DFT results

We ran DFT (PBEsol) on Mo_5 on clean Si(100)-p(2×2) with buckled dimers (lowest-energy structure found, unreacted with the surface) (remark: the same calculation in r2SCAN+rVV10 missed its lab check; an atom lies within the surface; rests on an intact structure that is metastable against reacting with the surface) and found that its energy gain per atom on clustering of isolated adatoms (positive if clustering is favorable) is 0.33 eV, its ΔE per atom relative to bulk metal is 1.18 eV, its binding energy per atom relative to free atoms (positive = bound) is 5.94 eV and its splitting energy into 3-atom + 2-atom adsorbed clusters is 1.46 eV.
We ran r²SCAN+rVV10 on Rh_6/NH-TiN(111) (full NH layer on the next N sites) (lowest-energy structure found, unreacted with the surface) (remark: this method missed its lab check; rests on an intact structure that is metastable against reacting with the surface; an idealized termination) and found that its energy gain per atom on clustering of isolated adatoms (positive if clustering is favorable) is 1.09 eV, its reaction energy for cluster(N) → cluster(N−1) + isolated adatom, all adsorbed is 1.74 eV, its ΔE per atom relative to bulk metal is 2.42 eV, its binding energy per atom relative to free atoms (positive = bound) is 3.37 eV, its splitting energy into 4-atom + 2-atom adsorbed clusters is 3.09 eV and its splitting energy into 3-atom + 3-atom adsorbed clusters is 3.71 eV.
We ran HSE06+D3(BJ)//r²SCAN+rVV10 on a 6-atom Al cluster on hydroxylated α-Al2O3(0001), with 15.3 bridging OH per nm² (lowest form found, unreacted with the surface) (remark: the same calculation in r2SCAN+rVV10 missed its lab check; rests on an intact structure that is metastable against reacting with the surface) and found that its energy gain per atom on clustering of isolated adatoms (positive if clustering is favorable) is 1.13 eV, its binding energy per atom relative to free atoms (positive = bound) is 2.57 eV and its splitting energy into 4-atom + 2-atom adsorbed clusters is 3.06 eV.